DFT results

r2SCAN + spin-orbit coupling run on K4PdP2S8 in P-1, no. 2 finished: spin-splitting energy ΔE (VB) = 0.00 meV, valence-band linear Rashba/Dresselhaus spin-splitting coefficient = 0.00 eV Å, conduction-band spin splitting = 0.00 meV, spin-splitting strength α in the conduction band = 0.00 eV Å
r2SCAN + spin-orbit coupling run on C28H22Cl2N4O8Re2 in P-1, no. 2 finished: spin-splitting energy ΔE (VB) = 0.00 meV, valence-band linear Rashba/Dresselhaus spin-splitting coefficient = 0.00 eV Å, conduction-band spin splitting = 0.00 meV, spin-splitting strength α in the conduction band = 0.00 eV Å
r2SCAN + spin-orbit coupling run on Ba4SbAsO in Cmcm, no. 63 finished: spin-splitting energy ΔE (VB) = 0.00 meV, valence-band linear Rashba/Dresselhaus spin-splitting coefficient = 0.00 eV Å, conduction-band spin splitting = 0.00 meV, spin-splitting strength α in the conduction band = 0.00 eV Å
r2SCAN + spin-orbit coupling run on Bi5Al3Br12 in R-3c, no. 167 finished: spin-splitting energy ΔE (VB) = 0.00 meV, valence-band linear Rashba/Dresselhaus spin-splitting coefficient = 0.00 eV Å, conduction-band spin splitting = 0.00 meV, spin-splitting strength α in the conduction band = 0.00 eV Å
r2SCAN + spin-orbit coupling run on NaSrScF6 in P-31c, no. 163 finished: spin-splitting energy ΔE (VB) = 0.00 meV, valence-band linear Rashba/Dresselhaus spin-splitting coefficient = 0.00 eV Å, conduction-band spin splitting = 0.00 meV, spin-splitting strength α in the conduction band = 0.00 eV Å
r2SCAN + spin-orbit coupling run on K2SrCu2Cl6 in C2/m, no. 12 finished: spin-splitting energy ΔE (VB) = 0.00 meV, valence-band linear Rashba/Dresselhaus spin-splitting coefficient = 0.00 eV Å, conduction-band spin splitting = 0.00 meV, spin-splitting strength α in the conduction band = 0.00 eV Å
r2SCAN + spin-orbit coupling run on C15H8F2O in Pmn21 finished: spin-splitting energy ΔE (VB) = 0.00 meV, conduction-band spin splitting = 0.00 meV
r2SCAN + spin-orbit coupling run on C12H9F3N2Si in P-1, no. 2 finished: spin-splitting energy ΔE (VB) = 0.00 meV, valence-band linear Rashba/Dresselhaus spin-splitting coefficient = 0.00 eV Å, conduction-band spin splitting = 0.00 meV, spin-splitting strength α in the conduction band = 0.00 eV Å
r2SCAN + spin-orbit coupling run on SrB2O2(OH)4 in C2/c finished: spin-splitting energy ΔE (VB) = 0.00 meV, valence-band linear Rashba/Dresselhaus spin-splitting coefficient = 0.00 eV Å, conduction-band spin splitting = 0.00 meV, spin-splitting strength α in the conduction band = 0.00 eV Å
r2SCAN + spin-orbit coupling run on RbLiMgSe2 in C2/m, no. 12 finished: spin-splitting energy ΔE (VB) = 0.00 meV, valence-band linear Rashba/Dresselhaus spin-splitting coefficient = 0.00 eV Å, conduction-band spin splitting = 0.00 meV, spin-splitting strength α in the conduction band = 0.00 eV Å
r2SCAN + spin-orbit coupling run on Tl2ZnBr8 in C2/m, no. 12 finished: spin-splitting energy ΔE (VB) = 0.00 meV, valence-band linear Rashba/Dresselhaus spin-splitting coefficient = 0.00 eV Å, conduction-band spin splitting = 0.00 meV, spin-splitting strength α in the conduction band = 0.00 eV Å
r2SCAN + spin-orbit coupling run on Na6O(SeO4)2 in Fm-3m, no. 225 finished: spin-splitting energy ΔE (VB) = 0.00 meV, valence-band linear Rashba/Dresselhaus spin-splitting coefficient = 0.00 eV Å, conduction-band spin splitting = 0.00 meV, spin-splitting strength α in the conduction band = 0.00 eV Å
r2SCAN + spin-orbit coupling run on C18H12N2O4Zn in P-1 finished: spin-splitting energy ΔE (VB) = 0.00 meV, valence-band linear Rashba/Dresselhaus spin-splitting coefficient = 0.00 eV Å, conduction-band spin splitting = 0.00 meV, spin-splitting strength α in the conduction band = 0.00 eV Å
r2SCAN + spin-orbit coupling run on K5AtO6 in C2/m finished: spin-splitting energy ΔE (VB) = 0.00 meV, valence-band linear Rashba/Dresselhaus spin-splitting coefficient = 0.00 eV Å, conduction-band spin splitting = 0.00 meV, spin-splitting strength α in the conduction band = 0.00 eV Å
r2SCAN + spin-orbit coupling run on FrK2PdF5 in P4/mbm, no. 127 finished: spin-splitting energy ΔE (VB) = 0.00 meV, valence-band linear Rashba/Dresselhaus spin-splitting coefficient = 0.00 eV Å, conduction-band spin splitting = 0.00 meV, spin-splitting strength α in the conduction band = 0.00 eV Å
r2SCAN + spin-orbit coupling run on KBaYB6O12 in R3, no. 146 finished: spin-splitting energy ΔE (VB) = 8 meV, conduction-band spin splitting = 0.00 meV
r2SCAN + spin-orbit coupling run on horváthite-(Y) (NaY(CO3)F2) finished: spin-splitting energy ΔE (VB) = 0.00 meV, valence-band linear Rashba/Dresselhaus spin-splitting coefficient = 0.00 eV Å, conduction-band spin splitting = 0.00 meV, spin-splitting strength α in the conduction band = 0.00 eV Å
r2SCAN + spin-orbit coupling run on C5H5NO2 in P212121, no. 19 finished: spin-splitting energy ΔE (VB) = 0.00 meV, conduction-band spin splitting = 0.00 meV
r2SCAN + spin-orbit coupling run on CdCl2·H2O in Cmcm, no. 63 finished: spin-splitting energy ΔE (VB) = 0.00 meV, valence-band linear Rashba/Dresselhaus spin-splitting coefficient = 0.00 eV Å, conduction-band spin splitting = 0.00 meV, spin-splitting strength α in the conduction band = 0.00 eV Å
r2SCAN + spin-orbit coupling run on NaLi3V4O12 in C2, no. 5 finished: spin-splitting energy ΔE (VB) = 0.00 meV, conduction-band spin splitting = 1 meV
r2SCAN + spin-orbit coupling run on RbCd4P3 in R-3m, no. 166 finished: spin-splitting energy ΔE (VB) = 0.00 meV, valence-band linear Rashba/Dresselhaus spin-splitting coefficient = 0.00 eV Å, conduction-band spin splitting = 0.00 meV, spin-splitting strength α in the conduction band = 0.00 eV Å
r2SCAN + spin-orbit coupling run on Na3LiTi2O6 in C2/m, no. 12 finished: spin-splitting energy ΔE (VB) = 0.00 meV, valence-band linear Rashba/Dresselhaus spin-splitting coefficient = 0.00 eV Å, conduction-band spin splitting = 0.00 meV, spin-splitting strength α in the conduction band = 0.00 eV Å
r2SCAN + spin-orbit coupling run on C7H4BrN3O2 in P21/c, no. 14 finished: spin-splitting energy ΔE (VB) = 0.00 meV, valence-band linear Rashba/Dresselhaus spin-splitting coefficient = 0.00 eV Å, conduction-band spin splitting = 0.00 meV, spin-splitting strength α in the conduction band = 0.00 eV Å
r2SCAN + spin-orbit coupling run on Li3Y2ScS6 in C2/m, no. 12 finished: spin-splitting energy ΔE (VB) = 0.00 meV, valence-band linear Rashba/Dresselhaus spin-splitting coefficient = 0.00 eV Å, conduction-band spin splitting = 0.00 meV, spin-splitting strength α in the conduction band = 0.00 eV Å